Computed values

compound  symmetry  case  method  remark  result
HZO (HfZrO4)  Pc, #7  strontium dopant on a hafnium site complexed with an oxygen-site vacancy, polar orthorhombic phase, Hf and Zr in alternate (001) planes, charge +1, spin 1/2, on the O site with 2 Hf and 1 Zr at a mean 2.11 Å, about C1 symmetry, nucleus: Hf with 8 O at 2.05 to 2.83 Å, 2.83 Å from the atom with the most spin  HSE06 hybrid DFT  this charge is never the stable one; the isotropic part lacks core polarization  ¹⁷⁷Hf principal hyperfine coupling constant (smallest in magnitude) -8.40 MHz; ¹⁷⁷Hf principal hyperfine coupling constant (middle by magnitude) -8.95 MHz; ¹⁷⁷Hf HFC principal value Aii (greatest in magnitude) -9.92 MHz
α-In2Se3-prototype In2S3 bilayer (top layer fourfold side down, bottom layer fourfold side up) sliding from AcBbA BcCaB to AcBbA CaAbC  -  εxx = εyy = +2%, atomic planes listed from the bottom, A/B/C for anions and a/b/c for cations  optB86b-vdW  not checked against measurements; a layer's own planes slip at some shifts, so it may keep its form only by symmetry  EDW (shear wall, FK model) 0.689 eV/nm; tensile domain wall energy γDW from the Frenkel-Kontorova model 1.248 eV/nm; tensile domain wall width (Frenkel-Kontorova model) 5.61 nm